Experiment gives AlAs (F-43m) a zone-centre LO phonon of 12.1 THz, or 404 cm⁻¹ (cubic). HSE06+D3 gives zinc-blende AlAs (space group F-43m) a highest Γ-point phonon frequency including LO-TO splitting of 417 cm⁻¹ and an ωLO(Γ) of 417 cm⁻¹.